Calculated properties

Task: estimate the PBE0-D3(BJ)/SMD//B3LYP-D4 with no outer waters result for ligand exchange between [Ge(HO$_{2}$)$_{2}$(OH)$_{4}$]²⁻ and H$_{2}$O$_{2}$ in water (yielding [Ge(HO$_{2}$)$_{3}$(OH)$_{3}$]²⁻ + H$_{2}$O) (ligand, in any protonation state: peroxide) (remark: not checked against measurements, and ωB97M-V/SMD's mean absolute error on binding constants is 8.1 log units).
Answer: log K$_{eq}$ at 25 °C 1.0

Q: What does LAK on r²SCAN geometries give for an O atom (bonded to 3 In and 1 Ga at 1.85 to 2.38 Å) in amorphous oxide with a metal composition of In:Ga:Zn = 3:1:2 (defect-free, melt-quenched sample 6) (remark: such values missed their lab check; a learned potential made the glass)?
A: The oxygen-17 quadrupolar coupling C_Q is 2.78 MHz.

Task: estimate the r²SCAN-D4//ωB97X-D3(BJ) result for the process e⁻ + GaH(NH$_{2}$)$_{2}$ → GaH(NH$_{2}$) + NH$_{2}$⁻ (dissociative attachment, gas phase) (remark: not checked against measurements).
Answer: 0 K thermochemical threshold energy 3.12 eV

Task: estimate the DFT (r2SCAN) result for an O atom (bonded to 1 In, 1 Ga and 2 Zn; 2.98 Å from the defect) at an O vacancy holding one H (charge +1; as H on metal; the missing O was bonded to 2 Ga and 1 Zn; nearest metals Ga at 1.8 Å, Zn at 2.0 Å, Ga at 2.8 Å, In at 2.9 Å and In at 3.4 Å) in amorphous InGaZnO$_{4}$ (a-InGaZnO$_{4}$) (remark: such values missed their lab check; a learned potential made the glass; includes a lasting rearrangement of the glass).
Answer: oxygen-17 quadrupolar coupling C_Q -3.43 MHz and quadrupole asymmetry parameter η 0.34

Task: estimate the r²SCAN ΔSCF result for the fluorine–fluorine complex ($\mathrm{F_{N}}$–$\mathrm{F_{i}}$) in alpha-gallium mononitride (charge +1, atom: F with 2 Ga at 1.85 to 1.91 Å and 1 F at 2.13 Å, part of the defect) (remark: such values missed their lab check, which had only other elements).
Answer: ΔE$_{B}$(F 1s) relative to F_N (q = +2) -1.46 eV, initial-state F 1s binding-energy shift with respect to the F_N defect with charge +2 -2.13 eV and final-state contribution to the F 1s core-level shift relative to F on the N site in charge state +2 0.67 eV

Q: What does RPBE//r²SCAN+rVV10 give for the reaction O-H* + O-SiPh(OMe)2* → (O)2SiPh(OMe)* + MeOH (later ligand exchange; following O-H* + SiPh(OMe)3 → O-SiPh(OMe)2* + MeOH; the grafted Si is bonded to one O of the surface) on amorphous SiO$_{2}$ surface with an OH density of 4.1 nm⁻² (surface supercell of 1.45 nm²) (remark: not checked against measurements; may be largely strain; one patch of a glass that a learned potential made)?
A: The ΔE to the non-interacting products (reaction energy) is 0.54 eV, the reaction energy to the adsorbed products, before desorption is 0.82 eV and the desorption energy of the gaseous product is -0.29 eV.

Q: What does DFT (r2SCAN) give for H segregated at the Σ9 (114)[1$\bar{1}$0] symmetric tilt grain boundary in bcc Mo (area per solute atom of 0.84 nm²) (remark: this method missed its lab check)?
A: The energy change on moving the solute from an interstitial site in bulk Mo to the most stable segregation site is -0.89 eV.

Q: What does r²SCAN+rVV10 give for a (001) superlattice of perovskite SrTiO3 and BaZrO3 (2 and 2 cation planes in turn, stress-free, space group Pc) (remark: not checked against measurements)?
A: The average Zr bond length is 2.084 Å, the length of the shortest bond to any zirconium atom is 2.051 Å, the CN_eff(Zr) is 6, the greatest distance of any Zr atom from its ideal site is 0.16 Å and the greatest distance of any O atom from its ideal site is 0.50 Å.

Task: estimate the DFT (r2SCAN) result for cleavage along a (0001) plane doped with Al at Ru sites in elemental ruthenium in No. 194 (aluminum sheet concentration 3.95/nm², equivalent to 1 in every 4 primitive planar cells, neutral supercell, split at an interlayer distance of 2.13 Å and then relaxed, Al on the exposed face).
Answer: vacuum work function (of the face with Al) 4.85 eV

Q: What does r²SCAN+rVV10 give for one Ar atom in hydrogenated a-Si containing 10 atomic percent hydrogen (represented by H$_{12}$Si$_{108}$) (at the diffusion bottleneck of one model cell, within a ring of 11 silicon atoms, centred 0.77 Å from the nearest atom of the undistorted glass, with a closest contact of 2.27 Å between Ar and H) (remark: not checked against measurements; a learned potential made the glass)?
A: The E$_{TS}$ − E$_{gas}$ for permeation (TS: highest point of the easiest path through the glass, gas: free-gas reference state) is 3.01 eV, the activation energy for diffusion, from the most stable site to the top of the easiest path through the glass is 2.44 eV and the ZPE correction to the activation energy of permeation is 0.03 eV.

Q: What does ωB97M-V//ωB97X-D3(BJ) give for gaseous Co(OMe)⁺ (cation of: methoxocobalt)?
A: The multiplicity of the most stable spin state is 4.

Task: estimate the detailed balance with unit sticking on rev-vdW-DF2 result for Cu(hfac)2 adsorbed on Al-terminated θ-CuAl2(001) (hfac: hexafluoroacetylacetonate) (remark: this method missed its lab check on binding energies).
Answer: log10 k$_{des}$(200 °C) in s⁻¹ -45.8, log10 k$_{des}$(300 °C) in s⁻¹ -34.4 and log10 k$_{des}$(400 °C) in s⁻¹ -26.3

Task: estimate the CCSD(T)//PBE0-D3(BJ) result for the gas-phase reaction RuCp(dmpd) + NH3 → Ru(dmpd)(NH2) + CpH (dmpd: 2,4-dimethylpentadienyl) (remark: not checked against measurements; the saddle lies below the separated products; the barrier from the reactants' complex may be much higher).
Answer: single-step enthalpy barrier at 298 K from separated reactants 190.4 kJ/mol

Q: What does hybrid DFT (HSE06) give for oxygen vacancy (V_O) in amorphous indium gallium zinc oxide with In:Ga:Zn = 1:2:1 (remark: a learned potential made the glass; probably too shallow; leaves out levels buried in the valence band)?
A: The standard deviation among sites of the filled Kohn-Sham defect level, charge state 0 is 0.33 eV.

Task: estimate the RPBE//r²SCAN+rVV10 result for the reaction C (second layer) + Si (top layer) → C (top layer) + Si (second layer) (direct exchange between the top two layers; the two bonded atoms swap places directly, with no adatom or vacancy to help) on H-covered Si(001)-2×1, strained by +1.5% in its plane (2.44 nm² cell) (remark: not checked against measurements).
Answer: reaction energy -0.57 eV

Task: estimate the DFT-PBEsol result for CaTiO$_{3}$ perovskite ((111) film at 0% biaxial strain, space group Pmn21, pseudocubic axes a ≤ b ≤ c) (remark: the same calculation in r2SCAN+rVV10 missed its lab check; functionals disagree on whether it's polar; the cell is polar, so this may be a frozen ferroelectric's response; r2SCAN+rVV10 missed a lab check of how strain shifts anatase's soft mode).
Answer: a-axis soft-mode frequency 85 cm-1, soft-mode frequency along the b axis 83 cm-1, soft-mode frequency (E ∥ c) 83 cm-1, ratio of the soft-mode dielectric strength to the ionic permittivity along a 0.57, ratio of the soft-mode dielectric strength to the ionic permittivity along b 0.47 and Δε$_{soft}$/ε$_{ion}$ along c 0.47

Task: estimate the DFT-PBEsol result for layered hexagonal phase of AlN with a gadolinium cation fraction of 16.7%, constrained to stay flat (on a wurtzite-phase (0001) template at +2% epitaxial strain, single quasirandom Al$_{40}$Gd$_{8}$N$_{48}$ supercell) (remark: not checked against measurements).
Answer: relative energy (wurtzite film = 0) 268.1 meV per formula unit

Task: estimate the PBEsol ΔSCF on r²SCAN geometries result for an O atom (bonded to 1 Al at 1.89 Å, 1 W at 2.01 Å and 1 Hf at 2.09 Å; bonded to the added Al; 2.0 Å into the monoclinic HfO2(010) from the electrode's outer plane) at Al on Hf's site (3.0 Å into the monoclinic HfO2(010) from the electrode's outer plane) in a stack of sandwich of m-phase HfO$_{2}$(010) between tungsten (110) slabs (oxygen content raised by 5.6 atoms per nm²) (remark: atoms' shifts narrowly missed their lab check; one small model of the interface; the shift's zero is unsure by a few tenths of an eV).
Answer: ΔE$_{B}$(O 1s) with respect to the mean E$_{B}$ 3 to 5.5 Å from the metal in monoclinic HfO$_{2}$(010) without the defect -0.83 eV, O 1s core-level shift in the initial-state approximation, referenced to the average over sites 3–5.5 Å from the metal in defect-free m-HfO$_{2}$(010) -0.49 eV and final-state part of the O 1s CLS vs. the mean line in pristine m-HfO$_{2}$(010) at 3–5.5 Å from the metal -0.34 eV

Q: What does r²SCAN+rVV10 give for the etch step NF3(g) → F (on 2 Hf) + NF2 (on 1 Hf) (NF3 breaking its N-F bond) on unmodified (001) face of monoclinic-phase HfO$_{2}$ (cell area 1.06 nm²) (remark: not checked against measurements; the surface is metastable, as it has a lower form)?
A: The activation energy E$_{a}$, referenced to the adsorbed state is 0.11 eV, the transition state energy with respect to the separated reactants is -0.41 eV, the reverse barrier is 1.05 eV and the max_(i<j) (E$_{j}$ − E$_{i}$) along the reaction path is 0.11 eV.

Task: estimate the r²SCAN molecular dynamics result for one impact of a neutral 8 eV He atom on clean (100) surface of tungsten (θ = 0° from the surface normal, impact parameters b$_{1}$ = 1.87 Å and b$_{2}$ = 1.94 Å (both top-layer W), T$_{slab}$ = 0 K, depth = 0 at the topmost host atom, negative above) (remark: one trajectory, not a mean).
Answer: total kinetic energy of the slab atoms after 0.7 fs 0.00 eV, total kinetic energy of the slab atoms after 4 fs 0.00 eV, total kinetic energy of the slab atoms after 7.4 fs 0.00 eV, total kinetic energy of the slab atoms after 11 fs 0.00 eV, total kinetic energy of the slab atoms after 15.1 fs 0.01 eV and total kinetic energy of the slab atoms after 21.1 fs 0.16 eV

Q: What does r²SCAN+rVV10 give for the reaction B2H6(g) → BH3* + BH3(g) (dissociative adsorption) at the two atoms of one dimer (bare Ge and bare Ge) on otherwise H-covered Si(001)-2×1, with its top two layers of Ge (surface supercell of 2.36 nm²)?
A: The zero-point energy correction to the adsorption energy before reaction is 0.02 eV and the ΔE$_{ZPE}$ of the overall reaction, from separated reactants to separated products is -0.20 eV.

Task: estimate the r²SCAN+rVV10//rev-vdW-DF2 result for solid Hf(C9H18NO)3(NMe2) (C9H18NO has SMILES CC(C)(C)N=C([O-])C(C)(C)C) (hypothetical molecular crystal built by substitution in the Zr analogue's structure, P21/c, 4 f.u. in the primitive cell, crystallographic disorder replaced by an ordered arrangement) (remark: the same calculation in rev-vdW-DF2 missed its lab check on differences between like compounds).
Answer: magnitude of the static lattice energy (vibrations neglected) 162.1 kJ/mol and ΔH$_{subl}$ at 298 K (est., static energy less 2RT) 157.2 kJ/mol

Q: What does HSE06 on r²SCAN geometries give for an O atom (bonded to 4 In; 3.72 Å from the defect) at interstitial H (charge -1; as a hydroxyl; nearest metals Zn at 2.5 Å, In at 2.7 Å, In at 2.8 Å, Ga at 2.9 Å and Zn at 2.9 Å) in amorphous oxide with a metal composition of In:Ga:Zn = 2:2:1 (remark: such values missed their lab check; a learned potential made the glass; it may ionize in a larger cell; metals trap two of the electrons, and in HSE06 such forms are almost never as stable as charge +1; includes a lasting rearrangement of the glass)?
A: The oxygen-17 quadrupolar coupling C_Q is -1.80 MHz.

Task: estimate the DD-RSH-CAM result for oxygen-site arsenic in ferroelectric lithium metaniobate.
Answer: distance between As and its nearest neighbor O in the +3 charge state 1.81 Å, off-centre displacement of the As atom at charge +3 1.37 Å, distance between As and its nearest neighbor O in the +1 charge state 1.87 Å, off-centre displacement of the As atom at charge +1 0.78 Å, distance between As and its nearest neighbor Li in the -1 charge state 2.35 Å and off-centre displacement of the As atom at charge -1 0.62 Å

Q: What does DFT (LDA) give for rutile-phase TiO$_{2}$ ((110) film clamped to the lattice of IrO2, space group Cmm2, the ideal rutile cell's axes a ≤ b) (remark: the same calculation in PBEsol on the r2SCAN+rVV10 structure missed its lab check)?
A: The optical dielectric constant ε$_{opt}$ (E ∥ a) is 7.42, the clamped-ion permittivity along the b axis is 7.42 and the cc component of the high-frequency dielectric tensor ε$_{∞}$ is 7.44.

Task: estimate the scalar-relativistic r²SCAN result for an isolated neutral Be–Pt atom pair (energetically most favorable electronic state identified).
Answer: HOMO eigenvalue at an interatomic distance of 1.6 Å -5.28 eV

Q: What does r²SCAN+rVV10 give for polar Pca21 HfO$_{2}$ containing 6.25 Al atoms per 100 cation sites and 1.56 compensating vacancies per 100 O sites (dopants successively filling adjacent cation sheets normal to [001]) (mechanically free, Hf$_{30}$Al$_{2}$O$_{63}$ cell, lowest of the unconstrained pathways found for reversing the polarization of 32 formula units)?
A: The V/N$_{cation}$ at the transition state is 33.01 Å^3 and the calculated E$_{g}$ (at the transition state) is 4.72 eV.

Q: What does r²SCAN+rVV10 give for the ligand transfer F* + SiHCl(CH3)2 → H* + SiFCl(CH3)2, which hands H to a top Ga atom (originally bonded to 3 F and 2 O) on fluorinated beta-Ga$_{2}$O$_{3}$(010), 11.6 F/nm² (cell area 1.37 nm²) (remark: not checked against measurements; the surface is metastable, as it has a lower form)?
A: The adsorption energy before reaction (negative if bound) is -1.04 eV, the ΔE$_{rxn}$ (separated reactants → separated products) is -0.50 eV, the reaction energy with products still adsorbed, relative to the separated reactants is -1.49 eV and the product desorption energy is 0.99 eV.

Q: What does r²SCAN with HSE06 band edges give for hafnium-site titanium in ordered Hf$_{0.5}$Zr$_{0.5}$O$_{2}$ in No. 65 (remark: such peaks were too low in GaN; this method missed its lab check on levels)?
A: The E$_{em}$ (radiative h⁺ capture, initial charge -1) is 2.87 eV.

Q: What does scalar-relativistic MP2 give for an isolated pair of neutral B and K atoms (lowest electronic state found, head-on collision, by centre-of-mass energy) (remark: not checked against measurements)?
A: The minimum internuclear distance at a collision energy of 1 eV is 1.895 Å, the minimum internuclear distance at a collision energy of 3 eV is 1.646 Å, the minimum internuclear distance at a collision energy of 10 eV is 1.271 Å, the minimum internuclear distance at a collision energy of 30 eV is 0.994 Å, the minimum internuclear distance at a collision energy of 100 eV is 0.733 Å and the minimum internuclear distance at a collision energy of 300 eV is 0.4904 Å.

Task: estimate the CCSD(T)//ωB97X-D3(BJ) result for the gas-phase dissociative ionization e⁻ + AlCl2(OSiH3) → AlCl2⁺ + SiH3O + 2 e⁻ (remark: not checked against measurements).
Answer: 0 K thermochemical threshold energy 13.64 eV

Q: What does scalar-relativistic LDA give for a neutral P atom interacting with a second neutral P atom in vacuum (head-on impact, CM-frame energies, lowest electronic state obtained) (remark: not checked against measurements)?
A: The minimum internuclear distance at a collision energy of 1000 eV is 0.4156 Å and the minimum internuclear distance at a collision energy of 3000 eV is 0.2507 Å.